crystal  case  theory  effective coordination number of Ta  mean bond length of Ta [Å]  effective coordination number of Zr  mean bond length of Zr [Å]  effective coordination number of Ba  mean bond length of Ba [Å]
Ba-Ta co-doped m-ZrO2 (P21/c), 6.25 cat% Ba and 12.5 cat% Ta  fully relaxed, single Zr26Ta4Ba2O64 SQS  r2SCAN+rVV10  6.3  2.034  6.6  2.141  6.8  2.501